At the r2SCAN level, tetragonal CaIr2Ge2 (calcium iridium germanide) [#139] shows a shear modulus of 75 GPa and a Young's modulus of 189 GPa.

According to r2SCAN, hexagonal Mo-Ru-Pd compound Mo3Ru4Pd [#187] has a shear modulus of 134 GPa and a Young's modulus of 347 GPa.

According to r2SCAN, tetragonal CaAu6Si2 (calcium gold silicide) [#139] has a shear modulus of 24 GPa and a Young's modulus of 68 GPa.

According to r²SCAN+rVV10, Hg2GeF6 [P-1] has a shear modulus of 11.3 GPa and a Young's modulus of 30.3 GPa.

According to r2SCAN, orthorhombic CaAl2Se4 (calcium aluminum selenide) [#66] has a shear modulus of 21 GPa and a Young's modulus of 53 GPa.

According to r2SCAN, cubic Sc-Ru-In compound ScRu2In [#225] has a shear modulus of 63 GPa and a Young's modulus of 168 GPa.

At the r2SCAN level, cubic ReP (rhenium phosphide) [#198] shows a shear modulus of 67 GPa and a Young's modulus of 180 GPa.

At the r2SCAN level, hexagonal TaB4 (tantalum boride) [#194] shows a shear modulus of 163 GPa and a Young's modulus of 407 GPa.

According to r2SCAN, trigonal Yb-Mg-Ga compound Yb3Mg2Ga [#164] has a shear modulus of 21 GPa and a Young's modulus of 54 GPa.

According to PBE, orthorhombic TbCr2B6 (terbium chromium boride) [#71] has a shear modulus of 177.7 GPa and a Young's modulus of 426 GPa.

At the r2SCAN level, trigonal MgTiV2N4 (magnesium titanium vanadium nitride) [#164] shows a shear modulus of 184 GPa and a Young's modulus of 451 GPa.

According to r2SCAN, CaCu2O2 [I41/amd] has a shear modulus of 31 GPa and a Young's modulus of 83 GPa.